fluorinated (-111) facet of m-HfO₂ (θ_F = 18.3 nm⁻²), surface Hf atom (bonded to 4 O and 4 F; 2.4 Å below the adsorbate-free surface's top heavy atom) beside reacted AlHMe2 (split into CH3Al (on F) and CH4 (with no bond to the surface)), coverage 0.76 per nm²
functional: r2SCAN ΔSCF on r2SCAN+rVV10 geometries
remark: its lab check passed, but had no case like this; the surface is metastable, as it has a lower form; other products may be lower; less sure for a transition metal in a compound
initial-state part of the Hf 4f7/2 shift (relative to the substrate's own line): -0.15 eV